First-principles data

When a free-standing (001) film of 6 cation layers cut from non-polar orthorhombic (Pbcn) ZrO2 (indexed on a 5.0 × 5.6 × 5.2 Å cell, with 1 H2O taken up on each face per 28 Å² cell) is calculated with LDA on r2SCAN+rVV10 geometries (remark: the same calculation in r2SCAN+rVV10 missed its lab check; the Pbcn crystal isn't quite a minimum; it may have no barrier to the lower form; only metastable), the surface energy (mean of both faces, relative to the crystal and free H2O at 0 K) is 0.66 J/m².

We ran r2SCAN+rVV10 on a polar o-phase (Pca21) HfO2 (010) film with 6 layers of metal ions and vacuum on both sides (top and bottom surfaces each losing 2 O per 26 Å² cell and gaining 2 F per O lost, polar direction c) (remark: not checked against measurements) and found that its surface energy (mean of both faces, relative to the crystal and free HF and H2O at 0 K) is -1.04 J/m², its energy relative to the bulk monoclinic (P21/c) phase and free HF and H2O at 0 K is -238.8 meV per cation, its energy of the crystal that it was cut from relative to the bulk monoclinic (P21/c) phase is 44.8 meV per cation, its energy change from the bare film (per O replaced by 2 F, taking up HF and giving off H2O, negative if favorable) is -2.765 eV, its magnitude of the difference between its faces' vacuum levels is 0.00 eV and its change in ionisation energy from the bare film (from the bulk band edge, mean of both faces) is -0.17 eV.

We ran one-shot HSE06 on r2SCAN+rVV10 orbitals and geometries on a free-standing (001) film of 6 cation layers cut from monoclinic (P21/c) Hf0.5Zr0.5O2 (Hf and Zr in alternate planes, with 2 HF taken up on each face per 27 Å² cell) (remark: not checked against measurements) and found that its surface energy (mean of both faces, relative to the crystal and free HF at 0 K) is -0.67 J/m², its energy relative to the bulk monoclinic (P21/c) phase and free HF at 0 K is -185.0 meV per cation, its energy of the crystal that it was cut from relative to the bulk monoclinic (P21/c) phase is 0.1 meV per cation and its energy change from the bare film (per HF taken up, negative if favorable) is -1.836 eV.